Within r2SCAN+rVV10, RbFeBr4 (I41/a) is found to have a largest atomic moment of 3.79 μB, a magnetisation of 0.00 T and a lead of parallel spins over the best other order of -5 meV per magnetic atom.
Within r2SCAN+U, V2AsF3 (I4/mmm, No. 139) is found to have a density of 4.15 g/cm³ and a states at Fermi level of 0.276 per eV per atom.